Task: estimate the r2SCAN result for a (201̄) slab of monoclinic intermetallic PtAu₅ (#12).
Answer: surface energy 1.04 J/m2

Task: estimate the r2SCAN result for a (100) slab of orthorhombic intermetallic Mn₃Co (#63).
Answer: surface energy 1.98 J/m2

Task: estimate the r2SCAN+rVV10 result for a (112) slab of kesterite AgCuZnSnS₄ (remark: may be polar).
Answer: surface energy 0.68 J/m2

Task: estimate the r2SCAN result for a (123) slab of orthorhombic Ba₆Mg₇F₂₆ (barium magnesium fluoride) (#71).
Answer: surface energy 0.60 J/m2

Task: estimate the LDA result for a (101̄2) slab of hexagonal intermetallic BaPdZn (#194).
Answer: surface energy 0.69 J/m2

Q: What does r2SCAN+rVV10 give for a (011̄1) slab of anti-CdI2-type Ta₂C?
A: The surface energy is 3.01 J/m2.

Task: estimate the r2SCAN+rVV10 result for a (001) slab of monoclinic CaHo₂Te₂Se₂ (#10).
Answer: surface energy 0.57 J/m2

Q: What does r2SCAN+rVV10 give for a (001) slab of orthorhombic NaGaCl₄ (sodium gallium chloride) (#19)?
A: The surface energy is 0.13 J/m2.

Q: What does r2SCAN give for a (011) slab of triclinic Zr₇SiO₁₆ (#1)?
A: The surface energy is 1.20 J/m2.

Task: estimate the r2SCAN result for a (101̄0) slab of hexagonal intermetallic Zr₅AlSn₃ (#193).
Answer: surface energy 1.42 J/m2

Q: What does r2SCAN give for a (101) slab of orthorhombic Ta₂Ge (tantalum germanide) (#62)?
A: The surface energy is 2.26 J/m2.

Q: What does r2SCAN give for the (121) surface of NbNi4 (Imma) (no spin)?
A: The surface energy is 2.39 J/m2.

Q: What does r2SCAN+rVV10 give for the (10-11) surface of Na2Pb3Br8 (R-3m)?
A: The surface energy is 0.21 J/m2.

Task: estimate the r2SCAN result for a (001) slab of parkerite-type Rh₃Bi₂Se₂.
Answer: surface energy 0.16 J/m2

Task: estimate the r2SCAN result for a (101) slab of monoclinic Y₂Nb₂C₃ (yttrium niobium carbide) (#12).
Answer: surface energy 1.74 J/m2

Task: estimate the r2SCAN result for a (202̄1) slab of hexagonal ScMnSi (scandium manganese silicide) (#189).
Answer: surface energy 1.68 J/m2

Task: estimate the r2SCAN result for the (1-11) surface of Ni16GeP5 (P-1) (no spin).
Answer: surface energy 1.87 J/m2

Task: estimate the r2SCAN result for a (201) slab of monoclinic intermetallic Ti₅Nb₂Mo₅ (#12).
Answer: surface energy 2.52 J/m2

Task: estimate the r2SCAN result for a (010) slab of orthorhombic LaSBr (#61).
Answer: surface energy 0.29 J/m2

Q: What does r2SCAN+rVV10 give for a (311̄) slab of monoclinic BiIn₃Te₃ (bismuth indium telluride) (#8)?
A: The surface energy is 0.35 J/m2.

Task: estimate the r2SCAN result for a (110) slab of orthorhombic LiMgSbO₄ (#74) (remark: may be polar).
Answer: surface energy 1.29 J/m2

Task: estimate the r2SCAN result for the (210) surface of ThFeIr2 (P4/mmm).
Answer: surface energy 1.41 J/m2

Q: What does r2SCAN give for a (101) slab of orthorhombic Ag₇PbCr₈Hf₈S₃₂ (#42)?
A: The surface energy is 0.57 J/m2.

Q: What does r2SCAN give for a (0001) slab of hexagonal ordered Hf₀.₂₅Zr₀.₇₅ (#191)?
A: The surface energy is 2.06 J/m2.

Q: What does r2SCAN give for a (101) slab of tetragonal intermetallic Fe₄Ni₃ (#139)?
A: The surface energy is 2.58 J/m2.

Q: What does r2SCAN give for a (010) slab of monoclinic In₂V₂O₇ (indium vanadium oxide) (#12)?
A: The surface energy is 0.80 J/m2.

Task: estimate the r2SCAN result for a (221̄) slab of monoclinic Cu₈ScIn₇Se₈S₈ (#5).
Answer: surface energy 0.47 J/m2

Q: What does r2SCAN give for a (101) slab of orthorhombic NaTa₃O₈ (sodium tantalum oxide) (#72)?
A: The surface energy is 1.29 J/m2.

Task: estimate the r2SCAN result for the (10-13) surface of La3Bi2S (P-3m1).
Answer: surface energy 0.62 J/m2

Task: estimate the r2SCAN result for a (100) slab of orthorhombic Ca₃GaAs₃ (calcium gallium arsenide) (#62).
Answer: surface energy 0.53 J/m2

Q: What does r2SCAN give for the (310) surface of Pd16B3 (C2/c)?
A: The surface energy is 1.59 J/m2.

Q: What does r2SCAN+rVV10 give for the (041) surface of Na2HgSnTe4 (I-4) (remark: perhaps lowered by a distortion)?
A: The surface energy is 0.32 J/m2.